Calculated properties

Task: estimate the DFT (PBE) result for PbGe (lead germanide) (F-43m, no. 216) ((110)-plane biaxial strain: +1.5%).
Answer: N(E) within ~0.2 eV of EF 0.206 states/eV per atom, mean Fermi speed 7.585 10⁵ m/s, energy relative to the unstrained structure 3.280 meV atom⁻¹ and mean biaxial stress (tension positive) 1.106 GPa